Simulation summary

## SiOCH model surface of methylated a-SiO₂ (2.8 Si-CH₃/nm², 1.4 OH/nm²), tris(tert-butoxy)(hydroxy)silane adsorbed, 1.45 nm² cell, gas at 10 Pa
transition-state theory on optB88-vdW//r2SCAN+rVV10 results
remark: not checked against measurements; one patch of a glass that a learned potential made; the slab may have a lower form
log10 of the equilibrium fractional coverage by the intact molecule, ignoring reactions (250 °C): -3.6